Computed values

bare W(110), reaction C2H5S* + H2 → C2H6S + H* at a full inhibitor layer of diethyl sulfide (bound by Et2S → C2H5S* + C2H5*; 2.7 per nm²), 1.48 nm² cell | r²SCAN+rVV10 (remark: the reference surface relaxed to a lower form; the saddle covers only an earlier part of the step) | dTS(H–S) of the bond formed in the reaction: 2.87 Å | H-H separation in the transition state, bond broken in the reaction: 0.76 Å | smallest of the 3 scissile sulfur–tungsten bond distances at the transition state: 2.41 Å | longest sulfur–tungsten distance in the transition state among the 3 such bonds broken in the reaction: 2.47 Å | TS imaginary frequency (lower bound): 340 1/cm | ZPE correction to the transition-state energy, relative to the separated reactants: 0.08 eV